compound & case & functional & remark & Al 2p3/2 relative binding energy (substrate line set to zero) [eV] \\
\hline
amorphous Al2O3 with 7.2 F atoms/nm² & surface Al atom (bonded to 4 O and F, and to Cl of the adsorbate; 1.7 Å below the adsorbate-free surface's top heavy atom) beside intact adsorbed ZrCl4, surface concentration Γ = 0.90 nm⁻² & PBEsol ΔSCF on r2SCAN+rVV10 geometries & its lab check passed, but had no case like this; one small patch, and a learned potential made the glass; the surface is metastable, as it has a lower form; a bond of the surface opens & 0.37 \\